Calculated properties

Calculations on the Cl4HgMn (100) surface (space group No. 10) with r2SCAN+rVV10 yield an ionisation energy I at the semilocal level of 6.96 eV and a CBM depth below vacuum (semi-local functional) of 5.14 eV.
With r²SCAN, we obtain for TiV (space group No. 11) a K0 of 111 GPa.